Task: estimate the rev-vdW-DF2 result for the reaction Al(Me-amd)Cl* → AlCl* + Me-amd* on Al-terminated θ-CuAl2(001) (Me-amd: N,N'-dimethylacetamidinate) (remark: the saddle has no imaginary mode on a rigid slab).
Answer: Al–N distance in the transition state, breaking bond 2.88 Å and change in forward activation energy on including zero-point energy 0.00 eV

Q: What does rev-vdW-DF2 give for the reaction Al(N(CH3)2)2(Cp)* → Al(N(CH3)2)(Cp)* + N(CH3)2* on Al-terminated Al3Ta(110)?
A: The Al–N distance in the transition state, breaking bond is 2.99 Å, the abs(ν_imag) at the TS, rigid slab is 159 cm^-1, the q_Bader(ads) at the TS is -1.24 e and the change in forward activation energy on including zero-point energy is -0.05 eV.